formula, space group, system, method, remark, result
α-cristobalite SiO₂(101) surface with 4.9 single silanol groups per nm², -, "band of the antisymmetric deformation of CH3 bonded to Si (6 modes per cell) at the reacting site before the step O-SiMe3* + AlMe2(OiPr) → O-AlMe(OiPr)* + SiMe4 (earlier: SiMe3(NMe2) binds at O-H and loses NMe2 as HNMe2), slab model with a cell area of 1.6 nm²", r2SCAN+rVV10, not checked against measurements, "infrared intensity (per cell, field normal to the surface) 9.3 km/mol"
amorphous oxide with a metal composition of In:Ga:Zn = 2:3:1, -, "O atom (bonded to 1 In and 2 Ga; 3.00 Å from the defect) at an O vacancy holding one H (charge +1; as H on metal; the missing O was bonded to 1 In, 1 Ga and 1 Zn; nearest metals In at 1.7 Å, Zn at 2.1 Å, Ga at 2.4 Å, In at 3.2 Å and In at 3.4 Å)", DFT (r2SCAN), "not checked against measurements; a learned potential made the glass; includes a lasting rearrangement of the glass; without the cell's charged background, about 0.2 eV higher per unit of positive charge; with the core hole its sign may differ", initial-state O 1s binding-energy shift (relative to its element's mean in the defect-free film) 0.08 eV; initial-state O 1s binding-energy shift (relative to the same atom without the defect) -0.10 eV
reduced-density amorphous InGaZnO₄ (ρ = 5.53 g cm⁻³), -, "O atom (neighbours Ga at 1.85 Å (which has 4 O), Zn at 2.06 Å (5 O), In at 2.18 Å (5 O); 1.74 Å from the defect) at an O vacancy (charge +2; the missing O was bonded to 2 In and 2 Zn; nearest metals In at 2.0 Å, Zn at 2.5 Å, In at 2.6 Å, Zn at 3.1 Å and Zn at 3.3 Å)", r2SCAN with half a core hole, such values missed their lab check; a learned potential made the glass; includes a lasting rearrangement of the glass, shift of the onset of the O K-edge absorption (relative to the same atom without the defect) -1.07 eV; shift of the centroid of the O K-edge absorption (relative to the same atom without the defect) -0.55 eV
O vacancy with added H and F near the interface of monoclinic HfO2(001) on amorphous SiO2, -, at a depth of 0.2 Å in monoclinic HfO₂ from interface 1, HISS, one site in one model; the defect moves or rebonds away from this site; includes a wider rearrangement of the stack; not checked against measurements, binding energy (positive if bound) relative to a free H atom and a free F atom (charge +2 before and after) 6.12 eV; binding energy (positive if bound) relative to a free H atom and a free F atom (Fermi level at the VBM of monoclinic HfO2) 6.12 eV; binding energy (positive if bound) relative to a free H atom and a free F atom (Fermi level at mid-gap of monoclinic HfO2) 6.12 eV
diffusion of the Si self-interstitial along the coincidence interface of tetragonal MoSi2(110) with β-Si3N4(0001), -, "near-coincidence 3:1 cell, rotated through 29.9°, Si₃N₄ layer under 3.1% and 2.8% in-plane strain", RPBE, the same calculation in r2SCAN missed its lab check; an idealized interface; may depend on the cell's width, "migration barrier in the easiest direction minus the bulk's, plus the segregation energy -3.89 eV"
monoclinic hafnium(IV) oxide, P2₁/c, "Si–Li defect pair (Si_Hf–Liᵢ), charge 0, spin 1/2, about C1 symmetry, nucleus: Si with 3 O at 1.64 to 1.67 Å and 1 Li at 2.36 Å, part of the defect and with the most spin", DD-PBE0 on HSE06 geometries, this charge is never the stable one; the isotropic part lacks core polarization, isotropic ²⁹Si hyperfine coupling a -1313 MHz; axial ²⁹Si hyperfine coupling b (A∥ = a + 2b) -62.0 MHz
oxidative attack by H₂SO₅ on the Si–H bond of Si(OH)₃-H in water, -, "3 extra explicit H2O, preassociated etchant at 1 mol/L, multistep oxidation", LC-ωPBE-D3(BJ)/SMD//B3LYP-D4, this method missed its lab check; the change with temperature is unreliable, "log10 of the Eyring rate per bond in s⁻¹ (80 °C, 1 mol/L of preassociated etchant) -5.2; log10 of the Eyring rate per bond in s⁻¹ (130 °C, 1 mol/L of preassociated etchant) -4.1"
gaseous MnI(CO), -, name: carbonyliodomanganese, binary-encounter-Bethe (BEB) theory on G0W0 levels//ωB97X-D3(BJ), not checked against measurements, "electron-impact ionization rate coefficient (Maxwellian electrons, kT = 2 eV) 7.5e-16 m³/s; electron-impact ionization rate coefficient (Maxwellian electrons, kT = 3 eV) 4.7e-15 m³/s; electron-impact ionization rate coefficient (Maxwellian electrons, kT = 5 eV) 2.4e-14 m³/s; electron-impact ionization rate coefficient (Maxwellian electrons, kT = 10 eV) 1e-13 m³/s"
InF3(01-12), -, "reaction In* + F* + Htfac(g) → In(tfac)* + HF(g) (tfac = trifluoroacetylacetonate) at a top In atom (originally bonded to 6 F), 1.17 nm² cell", RPBE//r2SCAN+rVV10, not checked against measurements, reaction energy of the ligand's uptake 0.39 eV
clean NiAl(110) surface, -, "ordered monolayer of the alcohol C8H18O (R-OH → RO* + ½ H2, R = octyl)", BEEF-vdW on rev-vdW-DF2 geometries, "not checked against measurements; a small difference, which magnifies errors", "reaction energy per added molecule (on going from 3.46 to 4.33 per nm², negative if favourable) -1.2 eV"
clean (111) surface of rhodium, -, "gain peak (mostly the C-H stretch of CH bonded to two C and Ru) in the infrared difference spectrum (after less before, reacting groups only, field normal to the surface, 20 cm-1 line width) of the step RuCp2 → Ru(C5H5)* + C5H5*, slab model with a cell area of 1.0 nm²", r2SCAN+rVV10, such values missed their lab check in r2SCAN+rVV10; the product may have lower forms, harmonic wavenumber 3239 cm-1
aqueous-phase hydrolysis of the Ga-O linkage by H₃O⁺ in the GaF₂(H₂O)-OGa(OH)₂(H₂O) cluster representing Ga₂O₃, -, "extra explicit H2O: 3, etchant: 1 mol/L, reaction type: hydrolysis", ωB97M-V/C-PCM//B3LYP-D4, "this method missed its lab check; includes the metal's uptake of water; the metal may hold too few waters; forms with a further bridge, which can be much lower, were left out", Gibbs energy of the reactant complex relative to the separated reactants (25 °C) -40.3 kJ/mol; Gibbs energy of the product complex relative to the separated reactants (25 °C) -33.3 kJ/mol
"polar orthorhombic HfO₂ (S.G. 29, Pca21), 3.12% O site vacancies, uncompensated", -, "clamping: polar-phase (001) plane at +2% biaxial strain, orientation: lowest in energy for this phase, cell: Hf₃₂O₆₂", DFT-LDA, not checked against measurements, energy relative to the polar Pca21 film -6.3 meV per formula unit
cleavage of SiH₄* into SiH₃* and H* on NiSi(111) with Ni/Si termination and 1.9 preadsorbed EtCp per nm², -, periodic surface cell of 1.54 square nanometres, r2SCAN+rVV10//rev-vdW-DF2, the same calculation in rev-vdW-DF2 missed its lab check on clean surfaces' barriers; an adsorbed state may be short-lived; the saddle has no imaginary mode on a rigid slab, activation barrier from the adsorbed reactant 0.10 eV
intermediate of the gas-phase silylation Hf(N(CH3)2)4 + SiHCl3 → Hf(N(CH3)2)3(SiCl3) + HN(CH3)2, -, "singlet, whose only reacting bonds are the old Hf-N and the new H-N, off the path", PW6B95-D3(BJ)//ωB97X-D3(BJ), not checked against measurements, enthalpy at 298 K relative to the separated reactants -49.8 kJ/mol
GeSe₂ glass, -, "reaction Ge-Se + HCl → Ge-Cl + H-Se of one molecule with one Ge-Se bond, at one typical 2.36 Å bond of the attacked GeSe4 unit, leaving Se shared by 2 Ge with a bond angle of 102°, transition-state values", r2SCAN+rVV10, a learned potential made the glass, imaginary wavenumber with the rest of the glass held still 315 cm-1; distance from the attacked Ge to the leaving Se 2.57 Å; distance from the attacked Ge to the molecule's Cl 2.67 Å; distance from the molecule's Cl to the transferred H 1.80 Å; distance from the leaving Se to the transferred H 1.58 Å